Computed values

1. La2Gd2ON3 (space group Pm, monoclinic): SevenNet-l3i5 (machine-learned potential) (remark: doubtful: the cell and its end members may not have kept one structure) mixing enthalpy with respect to R-3m GdLaO2 and R-3m GdLaN2 -59.18 meV/atom